Simulation summary

We ran rev-vdW-DF2 on CH3CH2O* on W(110) and found that its d(O_ads–W_surf), shortest is 2.12 angstrom, its adsorbate C–H bond length is 1.10 angstrom, its C–C bond length in the adsorbate is 1.51 angstrom and its adsorbate C–O bond length is 1.47 angstrom.